DFT results

Task: estimate the harmonic transition-state theory on RPBE//rev-vdW-DF2 result for the reaction Mo(CH2CHCH2)Cp(CO)2* → MoCp(CO)2* + CH2CHCH2* on Mo(321) precovered with 6.6 CO per nm² (A = 1.67 nm²) (remark: an adsorbate's ring lies on the surface, and has nearly left its metal; the barrier may be far too high, as the path may not begin at the reactant's lowest pose; the saddle is mainly another motion than the bond's breaking; may be too fast, as any rise to the separated fragments isn't counted).
Answer: log10 k<sub>fwd</sub> (s⁻¹) at 200 °C 6.7, log10 k<sub>fwd</sub> (s⁻¹) at 300 °C 7.9 and log10 k<sub>fwd</sub> (s⁻¹) at 400 °C 8.7

Task: estimate the harmonic transition-state theory on r2SCAN+rVV10//rev-vdW-DF2 result for the reaction Rh(EtCp)(chd)* → Rh(EtCp)* + chd* on Rh(211) precovered with 7.9 O per nm² (1.78 nm² cell, chd: 1,3-cyclohexadiene) (remark: the same calculation in rev-vdW-DF2 missed its lab check on clean surfaces' barriers; the layer rearranges into a higher form than its reference, and a lower one may exist; an adsorbate's ring lies on the surface, and has nearly left its metal; the slab's lower magnetic state isn't used; may be too fast, as any rise to the separated fragments isn't counted).
Answer: log10 k<sub>fwd</sub> (s⁻¹) at 200 °C 11.0, log10 k<sub>fwd</sub> (s⁻¹) at 300 °C 11.4 and log10 k<sub>fwd</sub> (s⁻¹) at 400 °C 11.6